Calculated properties

formula; space group; theory; root-mean-square displacement of Ca along one axis at 0 K [Å]; root-mean-square displacement of V along one axis at 0 K [Å]; root-mean-square displacement of O along one axis at 0 K [Å]
CaV4O9; P4/n, tetragonal; r2SCAN+U; 0.048; 0.038; 0.059